Computed values

Compound & Symmetry & System & Theory & Result \\
\hline
Hf$_2$TaMoSi$_2$ & Pmc2$_1$ & point defect Zr$_\text{Ta}$, 1/4 substitution & DFT-r2SCAN & a 3.550 Å; unit-cell parameter b 8.345 Å; cell parameter along the c axis 6.954 Å; doped-site bond distance d$_{avg}$, averaged over the 6 nearest neighbours 2.708 Å; lattice volume change on a per-atom basis 1.291 % \\
Ti$_2$AlN MAX phase & - & point defect As$_\text{Al}$, 1/8 substitution & DFT-r2SCAN & a 2.977 Å; cell parameter along the c axis 13.53 Å; doped-site bond distance d$_{avg}$, averaged over the 12 nearest neighbours 2.873 Å; lattice volume change on a per-atom basis -0.679 % \\